Simulation summary

- amorphous InGaZnO4 of low density (5.53 g/cm³), O atom (bonded to 1 In, 1 Ga and 2 Zn; 3.02 Å from the defect) at interstitial H (charge -1; as H on metal; nearest metals Zn at 1.8 Å, In at 1.9 Å, Zn at 2.5 Å, Ga at 2.8 Å and In at 3.1 Å): HSE06 on r2SCAN geometries (remark: such values missed their lab check; a learned potential made the glass; usually not the lowest form at this charge) ¹⁷O C_Q -2.35 MHz